Computed values

CuPt-ordered Ga$_{0.5}$Al$_{0.5}$As [R3m, No. 160]; HSE; calculated VBM–CBM gap: 1.72 eV
triclinic Sb$_4$O$_4$BrF$_3$ [P-1, No. 2]; r2SCAN+rVV10; total magnetic moment per atom: 0.00 μ_B/atom
cubic Al$_2$AuLi [Fm-3m, No. 225], (331) facet; r²SCAN (remark: perhaps lowered by a distortion); surface energy: 0.57 J m-2
monoclinic Ta$_2$HfMg$_3$La$_4$Ba$_2$O$_{18}$ [P2$_1$/c, No. 14]; r²SCAN; formation energy from the elements: -3.46 eV per atom
tetragonal ordered Cs$_{0.5}$Na$_{3.5}$Br [P4/mmm, No. 123], (215) facet; r2SCAN+rVV10; surface energy: 0.26 J m-2
PmCu2BS4 [P3121]; r²SCAN; bulk modulus K: 93 GPa
triclinic Cd$_3$Li$_2$SiTe$_6$ [P1, No. 1], (112) facet; r²SCAN; surface energy: 0.23 J m-2
tetragonal HfB$_2$O$_5$ [P4/nbm, No. 125]; HSE; calculated minimum vertical gap between the valence and conduction bands: 6.86 eV
orthorhombic ordered W$_{0.25}$Mo$_{0.75}$S$_2$ [Pmmn, No. 59]; r2SCAN+rVV10; largest principal value of the r2SCAN BTE lattice thermal conductivity tensor at 300 K: 69.81 W/m·K
tetragonal ZrNbWO$_{10}$As [P4$_2$, No. 77], carriers: holes; HSE; m$_h$* in the lightest direction (HSE06): 0.20 m0; assured valence-band density of states effective mass at the HSE06 level: 2.90 m0; hole Fermi surface complexity factor (HSE06): 20.7; assured hole Fermi surface complexity factor (HSE06): 11.3; minimum vertical separation between the two highest valence bands near the VBM (HSE06): 0.30 eV
trigonal Te$_9$S [P3$_1$21, No. 152]; r²SCAN; bulk modulus K: 15 GPa
tetragonal GaPr$_4$La$_2$Li$_2$ [I4/mmm, No. 139]; r²SCAN (remark: 4f moments left out; the magnetic order is undecided); highest magnetic moment on any atom: 0.24 μB; μ$_{0M}$: 0.10 T; absolute DOS spin polarization at E$_F$: 14 %; lowest energy among non-FM spin configurations, referenced to FM: 2 meV per magnetic atom